First-principles data

r2SCAN-L run on Sc3Se2S in Cmcm finished: mean atomic volume = 19.7 Å³ per atom
HISS run on orthorhombic TiRh2 in Cmmm, no. 65, (001) in-plane biaxial strain of +1% (remark: without LO-TO splitting) finished: maximum zone-center phonon frequency (no LO-TO splitting) = 287 cm^-1
PET-OMat-S (machine-learned potential) run on tetragonal Rb2CrBr4 in I4/mmm, no. 139 finished: mean atomic volume = 35.0 Å³ per atom
r2SCAN run on tetragonal Y3Ni2Au in P4/mmm, no. 123 finished: mean density of states in a window of roughly ±0.2 eV centred on EF = 0.695 states/eV per atom